Simulation summary

Ru₂CoNiAl₄ (P4/mmm, tetragonal)
functional: DFT-r2SCAN
reflectance at 589 nm: 47.24 %
refractive index at 589 nm: 2.183
extinction coefficient at 589 nm: 2.534
refractive index at 193 nm: 2.296
extinction coefficient at 193 nm: 1.673

Cu₂NiAl₃ (P4/mmm, tetragonal)
functional: WC
reflectance at 589 nm: 66.61 %
refractive index at 589 nm: 2.730
extinction coefficient at 589 nm: 4.335
refractive index at 193 nm: 1.182
extinction coefficient at 193 nm: 2.190

SrCaS₄ (P4/nbm, tetragonal)
functional: G0W0+BSE
reflectance at 589 nm: 16.45 %
refractive index at 589 nm: 2.365

hexagonal TaB₂
functional: DFT (LDA)
reflectance at 589 nm: 69.38 %
refractive index at 589 nm: 2.123
extinction coefficient at 589 nm: 4.240
refractive index at 193 nm: 2.221
extinction coefficient at 193 nm: 2.015